- HfNbSn (I4mm, No. 107): DFT-HSE06 calculated band gap 0.00 eV